According to DFT-PBEsol, Zr_Sr (next to 3 Mg and 9 Sr) in Sr5Mg [R32] (1 in 20) has a substitution energy of 2.11 eV.

At the BEEF-vdW level, the (10-10) surface of NiAuIn2 [P-3m1] (10.8 Å film) (remark: doubtful: it includes the strain energy of another functional's geometry) shows an E_surf of 0.74 J m-2.

At the SOGGA level, Mg4La2PdPt [Amm2] shows a DOS near EF (about ±0.4 eV) of 0.571 states/eV per atom and an E_mix (ref. Mg2LaPd and Mg2LaPt, both Cmcm) of 0.481 meV/atom.

At the DFT (LDA) level, the (110) surface of Mg5AgIn4 [P4/mmm] (9.2 Å film) shows a DOS near EF (about ±0.2 eV) of 0.430 states/eV per atom.

According to optPBE-vdW, Sb substituting for Co in VCo3 [Pm-3m] (1 in 24) has a DOS near EF (about ±0.4 eV) of 1.010 states/eV per atom.

According to DFT-HSE06, a neutral Se vacancy (next to 2 Ti and 1 V) in a sheet of HfTiVSe6 (27-atom cell, from the pure elements) (remark: doubtful: it includes the strain energy of another functional's geometry) has a defect formation energy of 0.63 eV.

According to DFT-PBEsol, NaZr2AsTe2 [R-3m] has a DOS near EF (about ±0.4 eV) of 0.306 states/eV per atom.

At the DD-r2SCANH level, Cl_O in scandium oxide fluoride (ScOF) [P41212] (12.5% Cl) shows a calculated maximum bandgap in the neighbourhood of the Fermi energy of 5.652 eV, a calculated ε(lowest unoccupied) − ε(highest occupied) of 1.790 eV, a total spin moment per cell of 1 μ_B and a maximum local spin moment of 0.508 μ_B.

According to DFT-r2SCAN, LaSeCl [Pnma] has an atomic volume of 25.5 Å³/atom.

According to DFT-HSE06, V_Cu[0] in Cu4Hf3Sn4 [I-42m] (33-atom cell) has a calculated ε(lowest unoccupied) − ε(highest occupied) of 0.000 eV.

At the DFT-PBEsol level, CaSn2 [R-3m] shows an elastic tensor component C33 of 51.98 GPa, an elastic tensor component C44 of 29.90 GPa and a Poisson's ratio (Hill) of 0.269.

According to OFR2, the (101) surface of AuAgIn4 [P4/mmm] (15.1 Å film) has an E_vac − EF of 3.98 eV.

According to DFT-HSE06, V_Rh[0] in layered LiRhO2 (28-atom cell) has an average outward movement of the atoms coordinating the defect site of 0.187 Å and a maximum change in position of a host atom of 0.207 Å.

At the DFT (LDA) level, V_Sc[0] in rock salt scandium monophosphide (32-atom cell, P-rich) shows a defect formation energy of 3.29 eV.

At the DFT-PBEsol level, V_Pd[0] in Be12Pd [I4/mmm] (52-atom cell) shows a DOS near EF (about ±0.4 eV) of 0.180 states/eV per atom.

According to DFT (LDA), Pb2Cd2SnSe5(11-20) surface [R-3m] (4.2 Å film) has a CBM depth below vacuum of 3.67 eV.

At the r2SCAN+D3(BJ) level, a neutral Al vacancy (6-fold site) in Al2O3 [P63/mmc] (40-atom cell, Al-rich) shows a defect formation energy of 12.25 eV.

According to DFT-PBEsol, Ta_Ge in chalcopyrite zinc germanium diarsenide [I-42d] (6.25% Ta) (remark: doubtful: the moment doesn't fit the electron count, so bands are partly filled on this k-mesh) has a total spin moment per cell of 0.751 μ_B and a maximum local spin moment of 0.330 μ_B.

According to DFT-HSE06, Mg_Ag in Ba5Ag [P4/mmm] (1 in 4) has a DOS near EF (about ±0.4 eV) of 1.234 states/eV per atom.

According to DFT-PBEsol, CrRh3(111) surface [Pm-3m] (4.3 Å film) has a spin polarisation near the Fermi level of 36.74 % and a maximum local spin moment of 2.029 μ_B.

At the PET-OMat-S (machine-learned potential) level, V_Rh[0] in Ta2Nb5Rh [I4/mmm] (32-atom cell, from the pure elements) shows a defect formation energy of 3.88 eV.

According to DFT (LDA), Pd substituting for Ru in Ru2B3 [P63/mmc] (25% Pd) has a DOS near EF (about ±0.4 eV) of 0.294 states/eV per atom.

According to MACE-MPA-0 (machine-learned potential), Hf2NiGe2 [C2/m] has a formation energy per atom of -0.70 eV per atom.

At the PET-OMat-S (machine-learned potential) level, Cu3Sn(111) surface [Pm-3m] (11.0 Å film) shows an E_surf of 0.72 J m-2.

At the SOGGA level, Pb substituting for Si (site 5 of 5) in Sn3Si5C6Ge2 [P1] (1 in 10) (remark: doubtful: the cells may differ in a second way, such as a distortion that only some of them made, so their differences needn't come from the stated change) shows a DOS near EF (about ±0.4 eV) of 0.119 states/eV per atom.

According to DFT-PBEsol, a neutral Au-on-Ca antisite (14-fold site) in Ca4Au5In [P4/mmm] (40-atom cell, from the pure elements) has a defect formation energy of 1.49 eV.

According to DFT-HSE06, CuGePS(11-20) surface [R3m] (7.5 Å film) has an ionization potential of 5.71 eV.

According to PET-MAD-S 1.6 (machine-learned potential), a (001)-oriented surface of barium hexafluorostannate (BaSnF6) [Fm-3m] (9.1 Å film) has an E_surf of 0.25 J m-2.

According to DFT-PBEsol, a (0001)-cut slab of Ag3Cu (about 9 Å thick) has an E_vac − EF of 4.66 eV.

According to mBEEF, V_Na[0] in RbNaMg2Bi2 [P4mm] (24-atom cell, from the pure elements) (remark: doubtful: it includes the strain energy of another functional's geometry) has a defect formation energy of 1.15 eV.

According to OFR2, H_i[0] in VCuAl [I4mm] (27-atom cell, from the pure elements) (remark: doubtful: it includes the strain energy of another functional's geometry) has a defect formation energy of -0.04 eV.

According to DFT-r2SCAN, a neutral Zn vacancy (site 2 of 5) in CdZn5SSe5 [Cm] (36-atom cell) has an average outward movement of the atoms coordinating the defect site of -0.027 Å and a maximum change in position of a host atom of 0.086 Å.